Computed values

- ScB5N6 (space group #156), in the AlB5N6 lattice: GGA-PBE average nearest-neighbour interatomic distance 1.561 Å, average nearest-neighbor distance at the 4-coordinate Sc site 1.930 Å
- Al2NiNb (space group #119), (001)-plane biaxial strain: +3%, cell clamped out of plane: GGA-PBEsol average nearest-neighbour interatomic distance 2.748 Å, shortest Ni nearest-neighbour distance 2.748 Å, maximum distance from Ni to its first-shell neighbors 2.806 Å
- Al8Te4Se3S (space group P3m1), -3.6% biaxial strain in the (0001) plane, other dimensions held: r2SCAN+D3(BJ) average nearest-neighbour interatomic distance 2.495 Å, shortest Te nearest-neighbour distance 2.585 Å, maximum distance from Te to its first-shell neighbors 2.587 Å
- ScNbO4 (scandium niobate) (space group #115), in the AlNbO4 lattice: LDA average nearest-neighbour interatomic distance 1.973 Å, average nearest-neighbor distance at the 4-coordinate Sc site 2.006 Å